Simulation summary

1. SiH₂I₂(ads) → SiHI₂(ads) + H(ads) on Si-terminated RhSi(011), MnP structure with axes b < a < c, at an Cl precoverage of 8.8 nm⁻², supercell area of 1.58 nm²: RPBE//rev-vdW-DF2 (remark: not checked against measurements) surface reaction energy ΔE, each adsorbate in its own cell -0.81 eV
2. a-In–Ga–Zn–O with cation ratio In:Ga:Zn = 3:1:1, In atom (bonded to 5 O at 2.03 to 2.35 Å), quenched sample no. 8, free of defects: r²SCAN with semicore states (remark: such values missed their lab check, which had only other elements; a learned potential made the glass) C_Q (e²qQ/h) of ¹¹⁵In 318 MHz